| formula | space group | theory | directionally averaged hole effective mass (harmonic mean) [m_0] |
|---|---|---|---|
| BiSeCl | Pnma | DFT (PBE) | 1.053 |